{"compound": "hydroxylated (0001) surface of wurtzite ZnO with 5.6 bridging OH groups per nm²", "system": "surface Zn atom (bonded to 3 O; 1.5 Å below the adsorbate-free surface's top heavy atom) beside intact adsorbed MoF6, areal coverage of 0.92 per square nanometer", "method": "r2SCAN ΔSCF on r2SCAN+rVV10 geometries", "remark": "its lab check passed, but had no case like this; the slab has an unscreened polarization field; partly dissociated, with a bond stretched by over 18%; the slab's own field lowers the top's lines by roughly 0.2 eV against the substrate's; its calibration, in a metal, may not carry over; a bond of the surface opens", "binding energy Eb of the zinc 2p3/2 level with respect to the vacuum level of the surface without adsorbates (calibrated to one measured line) [eV]": 1025.13}
{"compound": "bare GaN(10-10)", "system": "ordered monolayer of the thiol C4H10S (R-SH → RS* + H*, R = butyl, H* on a surface anion), 3.04 molecules per nm², 1 per cell", "method": "BEEF-vdW on rev-vdW-DF2 geometries", "remark": "this kind of calculation missed its lab check; such changes were mostly too negative", "coating-induced work function change Δφ from the vacuum level shift under flat-band conditions [eV]": -0.17}
{"compound": "clean (001)-oriented monoclinic HfO₂ surface", "system": "C atom (bonded to 3 H and N; one of 6 alike) of intact adsorbed HfCp(NMe2)3, areal coverage of 0.95 per square nanometer", "method": "r2SCAN ΔSCF on r2SCAN+rVV10 geometries", "remark": "not checked against measurements; the surface is metastable, as it has a lower form; partly dissociated, with a bond stretched by over 18%; a bond of the surface opens", "BE(C 1s) − BE(C 1s of C bound to 3 H and one N in gas-phase HfCp(NMe2)3) [eV]": -0.25, "initial-state term of the carbon 1s core-level shift (CLS), taking carbon bonded to 3 H and N in an isolated (C₅H₅)Hf[N(CH₃)₂]₃ molecule as zero [eV]": 0.62, "screening part of the carbon 1s core-level shift measured from C with 3 H and one N as bonded neighbours in CpHf(NMe2)3 vapour [eV]": -0.87}
{"compound": "am-Ga₂O₃", "system": "O atom (bonded to 3 Ga; 2.73 Å from the defect) at an O vacancy (charge +2; the missing O was bonded to 3 Ga; nearest metals Ga at 1.9 Å, Ga at 1.9 Å, Ga at 2.0 Å, Ga at 3.1 Å and Ga at 3.2 Å)", "method": "HSE06 on r2SCAN geometries", "remark": "such values missed their lab check; a learned potential made the glass", "¹⁷O QCC (C_Q) [MHz]": 6.40}